First-principles data

rhombohedral CaSnF6 in R-3, 300 K by r²SCAN => a-axis κph within one 100 nm crystallite 1.2 W m⁻¹ K⁻¹, phonon thermal conductivity in the b direction inside one 100 nm grain 1.2 W m⁻¹ K⁻¹, κL along c in a single 100 nm grain 1.4 W m⁻¹ K⁻¹
orthorhombic Rb2S3 (rubidium trisulfide) in Cmc21, 300 K by r2SCAN+rVV10 => a-axis κph within one 100 nm crystallite 0.75 W m⁻¹ K⁻¹, phonon thermal conductivity in the b direction inside one 100 nm grain 0.82 W m⁻¹ K⁻¹, κL along c in a single 100 nm grain 0.60 W m⁻¹ K⁻¹
hexagonal SrIn2N2 in P63/mmc, 300 K by r²SCAN => a-axis κph within one 100 nm crystallite 10 W m⁻¹ K⁻¹, phonon thermal conductivity in the b direction inside one 100 nm grain 10 W m⁻¹ K⁻¹, κL along c in a single 100 nm grain 5.5 W m⁻¹ K⁻¹
tetragonal Zn4O3S in I-42m, 300 K by r²SCAN => a-axis κph within one 100 nm crystallite 10 W m⁻¹ K⁻¹, phonon thermal conductivity in the b direction inside one 100 nm grain 10 W m⁻¹ K⁻¹, κL along c in a single 100 nm grain 9.1 W m⁻¹ K⁻¹
triclinic PdCrF6 in P-1, 300 K by r2SCAN+U => a-axis κph within one 100 nm crystallite 6.9 W m⁻¹ K⁻¹, phonon thermal conductivity in the b direction inside one 100 nm grain 5.7 W m⁻¹ K⁻¹, κL along c in a single 100 nm grain 8.8 W m⁻¹ K⁻¹
orthorhombic Na2ZnSi2O6 in Fdd2, 300 K by r²SCAN => a-axis κph within one 100 nm crystallite 2.3 W m⁻¹ K⁻¹, phonon thermal conductivity in the b direction inside one 100 nm grain 1.6 W m⁻¹ K⁻¹, κL along c in a single 100 nm grain 2.2 W m⁻¹ K⁻¹
rhombohedral Sr4PtO6 in R-3c, 600 K by r²SCAN => a-axis κph within one 100 nm crystallite 1.7 W m⁻¹ K⁻¹, phonon thermal conductivity in the b direction inside one 100 nm grain 1.7 W m⁻¹ K⁻¹, κL along c in a single 100 nm grain 1.9 W m⁻¹ K⁻¹
rhombohedral Zn2GaSbO6 in R3, 600 K by r²SCAN => a-axis κph within one 100 nm crystallite 2.8 W m⁻¹ K⁻¹, phonon thermal conductivity in the b direction inside one 100 nm grain 2.8 W m⁻¹ K⁻¹, κL along c in a single 100 nm grain 2.7 W m⁻¹ K⁻¹
rhombohedral CsTbS2 in R-3m, 300 K by r2SCAN+rVV10 => a-axis κph within one 100 nm crystallite 3.3 W m⁻¹ K⁻¹, phonon thermal conductivity in the b direction inside one 100 nm grain 3.3 W m⁻¹ K⁻¹, κL along c in a single 100 nm grain 1.8 W m⁻¹ K⁻¹
orthorhombic Mn3O4 (manganese(II,III) oxide) in Pbcm, 300 K by r2SCAN+U => a-axis κph within one 100 nm crystallite 3.9 W m⁻¹ K⁻¹, phonon thermal conductivity in the b direction inside one 100 nm grain 2.9 W m⁻¹ K⁻¹, κL along c in a single 100 nm grain 3.5 W m⁻¹ K⁻¹
monoclinic KNaZnP2O7 in P21/c, 300 K by r²SCAN => a-axis κph within one 100 nm crystallite 1.0 W m⁻¹ K⁻¹, phonon thermal conductivity in the b direction inside one 100 nm grain 0.76 W m⁻¹ K⁻¹, κL along c in a single 100 nm grain 0.68 W m⁻¹ K⁻¹
rhombohedral RbTmS2 in R-3m, 300 K by r2SCAN+rVV10 => a-axis κph within one 100 nm crystallite 4.3 W m⁻¹ K⁻¹, phonon thermal conductivity in the b direction inside one 100 nm grain 4.3 W m⁻¹ K⁻¹, κL along c in a single 100 nm grain 2.1 W m⁻¹ K⁻¹